According to HISS, O vacancy with added H near the amorphous HfO₂/amorphous In₂O₃ interface (2.4 Å from interface 1 on the amorphous In₂O₃ side) (remark: one site in one model; shallow levels aren't counted; the passivant doesn't stay bonded at the defect; includes a wider rearrangement of the stack) has a Fermi-level-independent charge state in the band gap of amorphous In₂O₃ of 3 e.